First-principles data

Task: estimate the HSE06 on r2SCAN geometries result for the recoil ejection of HfF5 from the surface of rearranged form of amorphous HfO2 with F, then modified (added HF: 1.7 per nm²) (kick along the outward normal to the group HfF5 as a whole with ligands that it shared with its neighbours, which has 1 Hf-O and 4 F-Hf bonds to the surface and whose Hf lies 1.84 Å below the highest atom, 1.19 nm² cell at 0 K) (remark: not checked against measurements; a learned potential made the glass).
Answer: energy to remove a neutral HfF5 fragment to infinity without any relaxation 14.10 eV

Q: What does HSE06 on r2SCAN geometries give for the recoil ejection of SiF from the surface of Si(111), with one Cl on each top Si atom, then modified (Cl replaced by F: 0.9 per nm²) (kick along the outward normal to the group SiF as a whole, which has 3 Si-Si bonds to the surface and whose Si lies 2.07 Å below the highest atom, 1.15 nm² cell at 0 K) (remark: the same calculation in r2SCAN missed its lab check on differences between elements' cohesive energies)?
A: The energy to remove a neutral SiF fragment to infinity without any relaxation is 6.28 eV.